Computed values

Sr2CaIn2As4 [C2/m] by r2SCAN+rVV10 -> 11 component of the elastic stiffness tensor in Voigt notation 78.6 GPa, 12 component of the elastic stiffness tensor in Voigt notation 25.7 GPa, 13 component of the elastic stiffness tensor in Voigt notation 22.5 GPa, 22 component of the elastic stiffness tensor in Voigt notation 107 GPa, 23 component of the elastic stiffness tensor in Voigt notation 26.1 GPa, 33 component of the elastic stiffness tensor in Voigt notation 86.1 GPa